Calculated properties

Cu2ZnSnS4 [I-4], Bi substituting for Cu (site 1 of 2), 1 in 10
functional: GGA-PBEsol
substitution energy E_sub: 2.62 eV

Y2CrMoCSi2 [Cm], Mn at the Cr position, 1 in every 4 substituted
functional: r2SCAN+rVV10
remark: doubtful: it includes the strain energy of another functional's geometry
substitution energy E_sub: -0.35 eV

Ta2O5 [Pmmn], Zr at the Ta position, dopant: Zr, 25%
functional: DD-RSH-CAM
theoretical widest gap in the density of states around E_F: 2.057 eV
theoretical HOMO-LUMO energy gap ΔE_HL: 0.000 eV
total spin moment m_s of the cell: 1 μB
largest local spin magnetic moment μ_spin: 0.371 μB
experiment: Ta2O5 (phase not stated): band gap = 4.0 eV (n-type)

PtSiS, thin film exposing the (100) face, ~9 Å thick
functional: MS-B86bl
electron affinity (EA): 4.59 eV

Ba2Ag2AsSb [P-6m2]
functional: GGA-PBEsol
formation energy: -0.79 eV atom⁻¹

Pd6AuSn12 [R-3], neutral missing Pd atom, 38 atoms per supercell, pure elements as reference
functional: MS-PBEl
remark: doubtful: it includes the strain energy of another functional's geometry
energy of formation: 1.70 eV

WFe2Ni [P4/mmm], Co at the Fe position, 1 in every 16 substituted
functional: r2SCAN meta-GGA
remark: doubtful
a: 3.609 angstrom
c-axis lattice parameter: 3.645 angstrom
mean distance between the dopant and its 12 nearest neighbours: 2.561 angstrom
relative change in volume per atom: 0.114 %

HfSe3 [P21/m], Y at the Hf position, 1 in every 8 substituted
functional: optB88-vdW
remark: doubtful: it includes the strain energy of another functional's geometry
substitution energy E_sub: -0.23 eV

Sr3LaPd4 [P4/mmm], Au at the Pd position (8-fold site), 1 in every 16 substituted
functional: r2SCAN meta-GGA
a: 3.695 angstrom
c-axis lattice parameter: 14.95 angstrom
mean distance between the dopant and its 8 nearest neighbours: 3.248 angstrom
relative change in volume per atom: 0.460 %

orthorhombic perovskite LaInO3, As at the O position (3-fold site), 1 in every 24 substituted
functional: HSE06 hybrid DFT
remark: doubtful
theoretical widest gap in the density of states around E_F: 1.369 eV

Cr2MnZnF8 [C2/m], neutral F vacancy (next to 1 Cr and 1 Mn), 24-atom cell
functional: GGA-PBEsol
remark: not the ground state
total spin moment m_s of the cell: 25 μB
largest local spin magnetic moment μ_spin: 4.277 μB

CdZn5S3Se3 [Cm], Al at the Zn position (site 3 of 5), 1 in every 15 substituted
functional: HSE06 hybrid DFT
theoretical widest gap in the density of states around E_F: 2.487 eV
theoretical HOMO-LUMO energy gap ΔE_HL: 0.000 eV

W3Mo5 [Pmm2]
functional: HSE06 hybrid DFT
density of states within about 0.4 eV of the Fermi energy: 0.405 states/eV per atom
G_H: 151.5 GPa
Hill Young's modulus E_H: 389.8 GPa
isotropic Poisson ratio (VRH): 0.286

Pd2AuIn2, thin film exposing the (100) face, around 11 Å in thickness, indices relative to the ordered structure's axes, outermost In exchanged for Sb
functional: TM
density of states within about 0.2 eV of the Fermi energy: 0.414 states/eV per atom

Sn3Si3N8 [C2], Ga at the Si position (site 2 of 2), 1 in every 6 substituted
functional: GGA-PBEsol
total spin moment m_s of the cell: 0.999 μB
largest local spin magnetic moment μ_spin: 0.117 μB

UPtAl(10-10) surface [P-62m], slab thickness = 11.9 Å
functional: GGA-PBEsol
surface energy: 1.90 J m-2